Calculated properties

Compound & System & Functional & Remark & Log10 of the net rate per site in s⁻¹, ignoring competing reactions (150 °C) & Log10 of the net rate per site in s⁻¹, ignoring competing reactions (250 °C) & Log10 of the net rate per site in s⁻¹, ignoring competing reactions (350 °C) \\
\hline
amorphous SiO$_2$ film surface with an areal OH density of 4.1/nm² & reaction Mo(CO)6 → Mo(CO)5* + CO at a full inhibitor layer of pivalic acid (bound by tBuCOOH + OH* → C5H9O2* + H2O; 2.8 per nm²), less one molecule per cell,, 1.45 nm² cell, gas at 10 Pa & transition-state theory on r2SCAN+rVV10 & not checked against measurements; one patch of a glass that a learned potential made; the slab has a lower form; with estimated vibrations & -9.0 & -7.2 & -6.0 \\